Calculated properties

We ran vdW-DF3-opt2 on ordered Zr$_{0.5}$Ti$_{0.5}$F$_{2}$ (space group Pm, No. 6) and found that its mixing enthalpy with respect to R3m TiF$_{2}$ and R3m ZrF$_{2}$ is 17.33 meV/atom.